compound  symmetry  system  theory  result
CuHg2GaTe4  #121  -  PET-OMat-S (machine-learned potential)  incompressibility 39 GPa
Ru3CuPtNi7  Pmmm  on the lattice of Fe3CuPtNi7  DFT-HSE06  calculated band gap 0.00 eV